Computed values

crystal, space group, functional, "near-Fermi-level density of states (DOS, window half-width ≈ 0.4 eV) [states/eV per atom]", spin polarization around the Fermi energy [%], G_VRH [GPa], aggregate Young's modulus Y (VRH) [GPa], maximum local spin moment [μB], νH
orthorhombic FeCoPtNi intermetallic, Pmmm, GGA-PBEsol, 0.840, -39.79, 115.4, 296.8, 2.844, 0.286